Calculated properties

Crystal & Space group & Functional & Mean atomic volume [Å³/atom] \\
\hline
In9 Ir2 K1 & P6/mmm, no. 191 & r2SCAN meta-GGA & 25 \\
N4 O1 Ti5 & I4/m, no. 87 & DFT (PBE) & 10 \\